DFT results

| Compound | Symmetry | Case | Theory | Result |
|---|---|---|---|---|
| cubic ScAuGe (scandium gold germanide) | F-43m | -0.8% axial strain in the [111] direction | PET-OMAD-S (machine-learned potential) | strain energy per atom 0.609 meV atom⁻¹; longitudinal stress in uniaxial tension (+) or compression (−) -1.205 GPa |
| chalcopyrite silver gallium telluride | - | shear strain of +2.4% between the [100] and [001] directions | r2SCAN | strain energy per atom 1.337 meV atom⁻¹; shear stress τ 0.586 GPa |